First-principles data

compound	space group	system	theory	remark	result
Nb2Si3C5	P3m1	B substituting for C (site 3 of 5), 1 in 20	PET-MAD-S 1.6 (machine-learned potential)	-	ΔE_sub 1.35 eV
MgSc2Hf(10-10) surface	R-3m, rhombohedral	3.7 Å slab	r²SCAN	doubtful: the cells may differ in a second way, such as a distortion that only some of them made, so their differences needn't come from the stated change	⟨dNN⟩ 2.989 Å; minimum interatomic distance 2.871 Å
Mg2NiAg(110) surface	P4/mmm, tetragonal	10.8 Å slab	GGA-PBEsol	-	E_surf 1.16 J m⁻²
Mg5Au6Ga	C2/m	neutral Ga-on-Mg antisite (next to 8 Au, 2 Ga and 4 Mg), 24-atom cell	DFT-LDA	doubtful	N(E) within ~0.4 eV of EF 0.320 states/eV per atom
GeS2 (germanium disulfide)	Pc, monoclinic	Mo_Ge center (site 5 of 6), 1 out of 12	GGA-PBEsol	doubtful: a label or description may not fit the structure that was computed	⟨dNN⟩ (dopant site, 4-fold coordination) 2.323 Å
ordered Ge0.75Si0.25	P21/m, monoclinic	-	HSE	-	calculated direct gap Eg,dir 0.758 eV
CaAg6Ga4	P-6m2, hexagonal	Cd_Ga center (9-fold site), 1 out of 12	HSE	-	ΔE_sub 0.27 eV
Sb2Ga2SSe5	Cm, monoclinic	-	rev-vdW-DF2	-	formation energy -0.37 eV per atom